Calculated properties

Crystal & Space group & Theory & Formation energy [eV per atom] \\
\hline
MoCuAl2 & Cmmm & DFT (r2SCAN) & -0.19 \\
Rb2KU2O7 & Cmcm & r²SCAN+U & -2.94 \\